DFT results

compound & functional & spin-state energy of the triplet with respect to the singlet [kJ mol⁻¹] \\
\hline
gaseous PtO(CH3)2(CO) & ωB97M-V//ωB97X-D3(BJ) & 42.8 \\